First-principles data

According to PBEsol, rhombohedral SnPb3O6 (R3, rhombohedral) (remark: doubtful: the cell and its end members may not have kept one structure) has a mixing enthalpy with respect to R-3 Pb2O3 and R-3 Sn2O3 of 121.6 meV atom⁻¹.